DFT results

With r2SCANh, we obtain for a free-standing 2D crystal of Cl4Cr3InO4 [Pmm2] (2 monolayers) a net magnetization of 0.8 μ_B/atom.